Simulation summary

formula	system	method	remark	result
cubic boron nitride	boron-site carbon, uncharged, spin moment 1 μB per defect, 1e20 defects per cm³	PBEsol (partly with r2SCAN force constants) + T-matrix and Boltzmann transport	the same calculation in r2SCAN missed its lab check; leaves out scattering by the defect's spin or reorientation	mean phonon-defect scattering rate (3 THz) 0.040 ns⁻¹; mean phonon-defect scattering rate (4 THz) 0.13 ns⁻¹; mean phonon-defect scattering rate (6 THz) 0.76 ns⁻¹; mean phonon-defect scattering rate (8 THz) 2.9 ns⁻¹; mean phonon-defect scattering rate (12 THz) 27 ns⁻¹; mean phonon-defect scattering rate (16 THz) 57 ns⁻¹
amorphous SiO2 with 4.1 OH/nm²	reaction CCTBA → Co2(CO)5(C6H10)* + CO (CCTBA = dicobalt hexacarbonyl tert-butylacetylene), 1.45 nm² supercell, gas pressure 10 Pa	transition-state theory on r2SCAN+rVV10	not checked against measurements; one patch of a glass that a learned potential made; the slab has a lower form	Arrhenius activation energy of desorption of the gaseous product (250 °C) 0.16 eV; log10 of the prefactor of desorption of the gaseous product in s⁻¹ (250 °C) 14.0; log10 of the rate constant of desorption of the gaseous product in s⁻¹ (250 °C) 12.5
reaction Ta((CH3)3CN)(N(CH3)2)3(NH)* → Ta((CH3)3CN)(N(CH3)2)3* + NH* on N-terminated ε-TaN(10-11)	-	r2SCAN+rVV10//rev-vdW-DF2	the same calculation in rev-vdW-DF2 missed its lab check; the saddle has no imaginary mode on a rigid slab; the barrier may be too low, as DFT didn't follow the whole path	activation barrier from the adsorbed reactant 0.22 eV
antipolar orthorhombic (Pbca) ZrO2 with Sc on 6.25% of the cation sites and compensating vacancies on 1.56% of the O sites	clamped to the polar phase's (111) plane at +3% biaxial strain, in its own lowest orientation, one quasi-random Zr30Sc2O63 cell	r2SCAN+rVV10	-	effective coordination number of Sc 6.2; mean bond length of Sc 2.165 Å; effective coordination number of Zr 6.6; mean bond length of Zr 2.162 Å; effective coordination number of O 3.4; mean bond length of O 2.162 Å
SiHMe(OEt)2 adsorbed on hydroxylated α-Al2O3(0001), with 15.3 bridging OH per nm²	intact molecule, surface coverage 0.73 nm^-2	ωB97M-V//r2SCAN+rVV10	not checked against measurements	adsorption energy (negative if bound) -1.09 eV
baddeleyite (zirconia)	zirconium-site osmium, net spin moment: 1 μB for charge -3, 0 μB for charge -4, metastable defect configuration for charge -4	DD-r2SCAN	one charge is never the lowest (negative U); it has rearranged away from the named sites; the host also self-traps holes; such values missed their lab check	emission width at 0 K (hole capture at charge -4) 0.51 eV
low-k organosilicate glass (SiCOH) with a 2:3 CH3:Si ratio (Si27C18O45H54 supercell)	reaction Si-O + NH3 → Si-NH2 + H-O of one molecule with one Si-O bond, product of attack on Si with 4 O ligands, at one bond of length 1.63 Å selected for a low TS, leaving O attached to 2 Si at 126° relative to the bond	r2SCAN+rVV10	the glass is a bond-switching model	distance from the attacked Si to the leaving O 3.49 Å; distance from the attacked Si to the molecule's N 1.72 Å; distance from the molecule's N to the transferred H 1.94 Å; distance from the leaving O to the transferred H 0.98 Å
gas-phase ligand-exchange reaction GeCl4 + AlI3 → GeCl3I + AlClI2	-	ωB97X-D3(BJ)	-	reaction entropy at 298 K and 1 bar 23.0 J/(mol K); zero-point contribution to the reaction enthalpy -0.2 kJ/mol